Calculated properties

Task: estimate the PBE result for HgMg₂SeTe₂ (I-4m2).
Answer: harmonic average of the effective mass of holes over crystal directions 0.237 m₀, G_VRH 13.68 GPa, VRH Young's modulus 36.55 GPa, elastic stiffness constant C11 61.08 GPa and elastic stiffness constant C12 22.51 GPa

Task: estimate the PBEsol result for Ta₅Ni (Cmmm) (at 7.5 GPa).
Answer: DOS near EF (about ±0.2 eV) 0.878 states/eV per atom

Task: estimate the PET-MAD-S 1.6+D3(BJ) (machine-learned potential) result for ZrTiO4 (Cmmm).
Answer: lowest optical phonon frequency at Γ (imaginary shown as negative) -191.2 1/cm

Q: What does PET-OMat-S (machine-learned potential) give for ZnSiN2 (R3m)?
A: The G_VRH is 91.64 GPa, the VRH Young's modulus is 231.1 GPa, the elastic stiffness constant C11 is 304.6 GPa, the elastic stiffness constant C12 is 100.5 GPa, the elastic stiffness constant C13 is 75.70 GPa and the elastic stiffness constant C33 is 335.9 GPa.